r2SCAN meta-GGA gives Zn8(NH2)3(OH)2F11 (P1) a self-trapping energy EST of a hole of 1.04 eV and a position of the hole polaron level relative to the valence band edge of 2.38 eV. r2SCAN meta-GGA gives ThHf5N8 (P4332) a B0 of 212 GPa. HSE06 hybrid DFT predicts that Mg2Ni3O6 (C2/m) has a cell volume per atom of 9.6 Å^3/atom. HSE06 hybrid DFT predicts that Tb4Y6Te15 (C2/m) (remark: 4f levels left out) has a computed energy band gap of 1.21 eV. r2SCAN+rVV10 gives KYGeS3 (Pnma) an enthalpy of formation of -1.52 eV atom⁻¹. HSE06 hybrid DFT predicts that beta-NaFeO2-type ZnGeN2 has a computed minimum vertical gap between the valence and conduction bands of 3.21 eV. Measurements on it find a band gap of 3.4 eV (vapor-liquid-solid grown, photoluminescence). r2SCAN+rVV10 predicts that CsTbS2 (P63/mmc) has a cell volume per atom of 28.8 Å^3/atom. r2SCAN meta-GGA gives the (110) surface of MgHf2O5 (Cmcm) a surface energy σ of 1.02 J/m2. HSE06 hybrid DFT gives Al2CS (I-42d) a computed energy band gap of 2.52 eV. PBE0 gives BaSrYAlO5 (Ima2) a computed minimum vertical gap between the valence and conduction bands of 6.54 eV, a computed band gap in the presence of spin-orbit coupling of 6.39 eV, a calculated density of 5.50 g/cm3 and an energy above the convex hull of competing phases of 42 meV/atom. r2SCAN meta-GGA gives LuHf2(CN2)N3 (C2/m) a G-modulus of 24 GPa and a Young's modulus of elasticity of 66 GPa. r2SCAN meta-GGA gives Li2Nb7O11 (P-3m1) a magnetization M of 0.00 μ_B/atom. r2SCAN+rVV10 predicts that CdIr2Se4 (Fd-3m) has a G-modulus of 36 GPa and a Young's modulus of elasticity of 97 GPa. r2SCAN+rVV10 predicts that SrIn2(P2S6)2 (P2) has a magnetization M of 0.00 μ_B/atom. r2SCAN meta-GGA gives Ba4Zn3Al4Si16(110) surface (P-43n) an ionization energy of 3.68 eV. r2SCAN meta-GGA predicts that Ba3ScPt2Zn2O3 (P4/nmm) has an enthalpy of formation of -1.99 eV atom⁻¹. r2SCAN+rVV10 predicts that Na2Th2Ir5Si5 (Amm2) has a cell volume per atom of 18.5 Å^3/atom. r2SCAN meta-GGA gives BaIrGa3 (Imma) a computed energy band gap of 0.00 eV. r2SCAN+rVV10 gives Cs2Ti9Pb5Bi6 (R-3m) (remark: the magnetic order is undecided) a magnetization M of 0.10 μ_B/atom. r2SCAN meta-GGA predicts that La6TcO12 (R-3) (remark: the magnetic order is undecided) has a magnetization M of 0.05 μ_B/atom. the study of doping limits (r2SCAN+rVV10, against HSE06's band edges) gives LuYS3 (Pnma) an n-type doping limit (E_CBM − EF) of 0.31 eV. r2SCAN meta-GGA gives Ca3SbN (P63/mmc) an enthalpy of formation of -1.29 eV atom⁻¹. r2SCAN meta-GGA predicts that the (11-20) surface of 8H-ZnS (P63mc) has a surface energy σ of 0.54 J/m2. derived from HSE06, and from a hydrogen-like model (on r2SCAN+rVV10's band mass), and from the study of a defect (r2SCAN+rVV10, against HSE06's band edges) gives Zr incorporated on the Al sublattice in ordered In0.5Al0.5N (I-42d) a formation energy of ionized Zr with the Fermi level at the conduction band minimum of 1.39 eV.